Calculated properties

LAK on r²SCAN geometries run on InGaZnO4 in a low-density amorphous state at 5.24 g/cm³, O atom (bonded to 1 In and 2 Zn; 3.00 Å from the defect) at an O vacancy (charge +2; the missing O was bonded to 1 In and 2 Ga; nearest metals Ga at 1.9 Å, Ga at 2.0 Å, In at 2.6 Å, In at 3.0 Å and Zn at 3.5 Å) (remark: such values missed their lab check; a learned potential made the glass) finished: ¹⁷O NMR quadrupolar coupling parameter C_Q = 5.22 MHz
r²SCAN on r²SCAN+rVV10 geometries run on amorphous Al2O3 with a surface OH density of 7.2 nm⁻², N atom (bonded to 2 C and Mo; accepting an H bond from O; one of 2 alike) of intact adsorbed Mo(NMe2)4, coverage 0.90 per nm² (remark: one small patch, and a learned potential made the glass; the surface is metastable, as it has a lower form; at best metastable, as a reacted form is lower) finished: ground-state QTAIM charge of N = -1.17 e, final-state partial charge on N from Bader analysis, including the charge of the core hole = -1.16 e, adsorbate's uptake of Bader electrons in response to core ionisation (overstates the charge transfer) = 0.10, range of initial-state N 1s core-level shifts among like atoms (max − min) = 0.07 eV
RPBE//rev-vdW-DF2 run on the reaction AlH2(N(CH3)2)* → AlH2* + N(CH3)2* on Al-terminated θ-CuAl2(001) (remark: this method puts whole depositions too far uphill) finished: reaction energy E_rxn, non-interacting separate adsorbates = 0.43 eV
ωB97M-V//ωB97X-D3(BJ) run on gas-phase ion-pair formation e⁻ + In(NHMe)3 → In(NHMe)2⁻ + NHMe⁺ (rearranged) + e⁻ (remark: not checked against measurements) finished: thermochemical threshold at 0 K = 6.73 eV
r²SCAN+rVV10//rev-vdW-DF2 run on CH3NC(CH3)NCH* → CH3NC(CH3)N* + CH* on Ru/Si-terminated RuSi(110) with the CsCl structure (remark: the same calculation in rev-vdW-DF2 missed its lab check) finished: energy barrier for the surface reaction from the adsorbed initial state = 0.93 eV
harmonic transition-state theory on rev-vdW-DF2 run on surface reaction CH2N(CH)CHC* → CH2N(C)CHC* + H* on the Ni-terminated δ-Ni2Si(100) surface (axes b < a < c) (remark: this method missed its lab check on barriers) finished: log10(k_1/s⁻¹), forward step, T = 200 °C = 6.7, log10(k_1/s⁻¹), forward step, T = 300 °C = 7.8, log10(k_1/s⁻¹), forward step, T = 400 °C = 8.6, lg(k_rev/s⁻¹) at 300 °C, site-normalised, unit coverages = 10.6
RPBE run on Σ89 (13 3 0)[001] symmetric tilt grain boundary in bcc Mo (remark: the same calculation in r2SCAN missed its lab check) finished: specific grain boundary energy = 1.880 J m⁻²
HSE06 on r²SCAN geometries run on In-Ga-Zn oxide (amorphous, 1:3:6 metal atomic ratio), Zn atom (neighbours O at 1.96, 2.04, 2.12 and 2.19 Å; H at 1.70 Å; nearest metal Zn at 2.86 Å; 1.7 Å from the defect) at interstitial H (charge 0; as H on metal; nearest metals Zn at 1.7 Å, Zn at 1.7 Å, Zn at 2.6 Å, Zn at 3.3 Å and Ga at 3.4 Å) (remark: a learned potential made the glass; the structure isn't a minimum in HSE06; this form is never the stable one in HSE06) finished: s-orbital spin population in the atom's PAW sphere = 0.009 electrons, p-projected spin density integrated over the atomic PAW sphere = 0.013 electrons, d spin density integrated over the atom's PAW sphere = 0.020 electrons
B3LYP-D4/C-PCM with 12 explicit outer waters run on MoO2(O2)2²⁻ (aq), roughly pentagonal pyramidal, singlet, ligand bound by 4 O; ligand, in any protonation state: peroxide finished: Mo–O(ligand) distance (mean) = 2.008 Å, average Mo–O distance to the oxo ligands = 1.737 Å, total number of HBs donated to the outer solvating waters = 0.00, number of H-bonds accepted by the solute from the outer waters = 9
HSE06 on r²SCAN geometries run on In-Ga-Zn oxide (amorphous, 3:1:2 metal atomic ratio), In atom (bonded to 5 O; 3.44 Å from the defect) at interstitial H (charge +1; as a hydroxyl; nearest metals Zn at 2.5 Å, In at 2.7 Å, Ga at 2.8 Å, Ga at 3.0 Å and In at 3.1 Å) (remark: such values missed their lab check, which had only other elements; a learned potential made the glass; the structure isn't a minimum in HSE06; the sign means little, as η is near 1) finished: ¹¹⁵In NQCC (C_Q) = -325 MHz
rev-vdW-DF2//r²SCAN+rVV10 run on OH-terminated amorphous HfO2 (6.7 OH nm⁻²), reaction Zr(NMe2)4 → ZrC8H24N4(H)* (in which the surface's O-H bond parts, with what it took from the surface in brackets; Zr(NMe2)4 = tetrakis(dimethylamido)zirconium), 1.19 nm² cell (remark: r2SCAN+rVV10 missed its lab check on barriers; from a constrained structure, not a true saddle; one patch of a glass that a learned potential made) finished: transition-state energy relative to the separated reactants = -1.87 eV
r²SCAN run on 4H polytype of SiC (P6₃mc) with arsenic substituted for 2.08% of its carbon atoms (1.0×10²¹ dopants per cm³), periodic array of neutral dopants, site beside 4 Si (hexagonal), at the undoped r2SCAN lattice, site symmetry 3m, no spin-orbit coupling (remark: not checked against measurements; another form is close in energy, and other methods may prefer it) finished: doped-to-undoped band velocity ratio at the Fermi surface, corrected for supercell band folding = 0.97, Fermi-surface spectral weight of the unfolded band = 96 %, As-projected weight of the band at E_F = 2.3 %, contribution of the replaced host atom to the band at the Fermi surface before doping = 0.4 %
GGA-PBEsol run on W_4 on F-terminated TiN(111), F filling every site of the next N layer, lowest form found, unreacted with the surface (remark: the same calculation in r2SCAN+rVV10 missed its lab check; a larger cell may hold a lower, longer shape; rests on an intact structure that is metastable against reacting with the surface; a lower structure may have been missed; an idealized termination) finished: binding energy per atom relative to isolated adatoms (positive = bound) = 4.45 eV, dissociation energy for loss of one atom as an isolated adatom = 6.24 eV, energy per atom relative to the bulk metal = 4.62 eV, binding energy per atom relative to free atoms (positive = bound) = 4.52 eV, energy cost of dividing into two surface-bound clusters with 2 and 2 atoms = 6.85 eV
RPBE//r²SCAN+rVV10 run on otherwise clean GaN(11-20), reaction H2O(g) + CH3* → OH* + CH4(g) (exchange with a surface group; the molecule's H atom bonds to the surface group's C atom, and the rest of the molecule stays on the surface) at a surface Ga atom, a neighbouring N bears H, 1.14 nm² cell (remark: not checked against measurements) finished: E_ads before reaction (negative = bound) = -0.86 eV, reaction energy from separated reactants to separated products = -0.20 eV
non-spin-polarized r²SCAN+rVV10//rev-vdW-DF2 in VASP run on reaction Ta(CO)3* → Ta(CO)2* + CO* on ε-TaN(10-11) (remark: the same calculation in rev-vdW-DF2 missed its lab check; these minima needn't be the lowest) finished: forward reaction barrier relative to the local minimum directly before the TS = 0.368 eV, reverse barrier from the local minimum just after the transition state = 0.457 eV
r²SCAN+rVV10//rev-vdW-DF2 run on breakdown of CCHCHCHCCHO already adsorbed on iridium (211) into CCHCHCHC* and HCO* (remark: not checked against measurements) finished: reaction energy E_rxn, non-interacting separate adsorbates = -0.70 eV
ωB97M-V//ωB97X-D3(BJ) run on gaseous CuF(dmap), name: (1-dimethylamino-2-propoxo)fluorocopper finished: Cu 3d character of the added electron's orbital in the geometry-optimised anion = 59 %, Cu 4s character of the added electron's orbital in the geometry-optimised anion = 16 %, O 2p character of the added electron's orbital in the geometry-optimised anion = 8 %, N 2p character of the added electron's orbital in the geometry-optimised anion = 7 %, r_rms of the extra electron's orbital in the relaxed anion = 1.5 Å
rev-vdW-DF2 run on Ni(Me-amd) adsorbed on Si-terminated NiSi2(111), Me-amd: N,N'-dimethylacetamidinate finished: minimum bond length from adsorbed-species nickel to surface silicon = 2.22 Å, shortest bond from adsorbate Ni to surface Ni = 2.58 Å, minimum bond length from adsorbed-species nitrogen to surface silicon = 1.83 Å, longest carbon-nitrogen bond length in the adsorbate = 1.46 Å, C-C bond length of the adsorbed species = 1.50 Å, d(Ni–N) in the adsorbate = 1.92 Å
transition-state theory on PBE0-D3(BJ) run on the gas-phase reaction Co(EtCp)2 + HF → Co(EtCp)F + EtCpH (remark: not checked against measurements; a ground state's spin is unsure; the products need a change of spin; the barrier from the reactants' complex may be much higher) finished: log10 of the rate per molecule in s⁻¹ at a co-reactant partial pressure of 100 Pa and 200 °C = -5.2, log10 of the rate per molecule in s⁻¹ at a co-reactant partial pressure of 100 Pa and 300 °C = -3.8, log10 of the rate per molecule in s⁻¹ at a co-reactant partial pressure of 100 Pa and 400 °C = -2.8
r²SCAN run on diamond-cubic Ge (Fd-3m), N on Ge's site next to Si on Ge's site, net spin 0 μB at charge +1 and 1 μB at charge 0 (remark: one charge would lose its carrier to a band; the carrier changes its orbital on the way; such barriers missed their lab check, and real ones can be far lower) finished: hole capture barrier E_b (classical, CCD, initial charge state q = 0) = 0.15 eV
r²SCAN+rVV10 on rescaled rev-vdW-DF2 geometries run on C_Ti in TiSi2(131) (C54 phase, Si/Ti termination, site depth 2.8 Å), axes a < b < c, C relaxes off the site (remark: the same calculation in rev-vdW-DF2 missed its lab check on pure metals; metastable, as a structure with a displaced host atom lies over 1 eV lower) finished: energy cost of replacing one titanium atom by carbon, relative to gaseous CH4 less 2 H2 and to solid titanium = 6.42 eV, E_seg (vs. equivalent site 4.6 Å deep, negative when this site is preferred) = -0.23 eV
LAK on r²SCAN geometries run on amorphous In-Ga-Zn oxide (In:Ga:Zn = 3:1:1), 14 Ga atoms, defect-free, quenched sample 2 (remark: such values missed their lab check; a learned potential made the glass) finished: average magnitude of the ⁷¹Ga quadrupole coupling constant C_Q over all Ga atoms = 15.8 MHz, ⁷¹Ga QCC C_Q (mean magnitude over the 7 atoms with oxygen coordination number 4) = 19.2 MHz, ⁷¹Ga QCC C_Q (mean magnitude over the 7 atoms with oxygen coordination number 5) = 12.4 MHz
r²SCAN + T-matrix and Boltzmann transport run on 4H-SiC (P63mc, no. 186), S substitutional on C (SC), 4H polytype, hexagonal (h) C site, neutral, 1e20 defects/cm³, averaged over directions (remark: this method missed its lab check) finished: κ_L (300 K, defect mass perturbation only) = 342 W m⁻¹ K⁻¹, LTC at 300 K with the defect modelled solely by changes in interatomic force constants = 272 W m⁻¹ K⁻¹
harmonic transition-state theory on r²SCAN+rVV10//rev-vdW-DF2 run on elementary step *Al(N(CH3)2)(Me-amd) → *Al(N(CH3)2) + *Me-amd on the Al/Ni termination of NiAl(110), Me-amd: N,N'-dimethylacetamidinate (remark: the same calculation in rev-vdW-DF2 missed its lab check on barriers; the saddle has no imaginary mode on a rigid slab; DFT didn't follow the whole path) finished: log10(k_1/s⁻¹), forward step, T = 200 °C = 1.1, log10(k_1/s⁻¹), forward step, T = 300 °C = 2.9, log10(k_1/s⁻¹), forward step, T = 400 °C = 4.2, lg(k_rev/s⁻¹) at 300 °C, site-normalised, unit coverages = 11.0